[DFT-PBEsol] clean Si(001)-2×1, band of the bend of GeH bonded to three Si (2 modes per cell) at the reacting site after the step AsH3(g) → AsH2* + H* (at the two atoms of one dimer (bare Si and bare Ge)), 2.4 nm² cell (remark: not checked against measurements; the product may have lower forms): surface-normal component of the infrared intensity per cell = 0.2 km/mol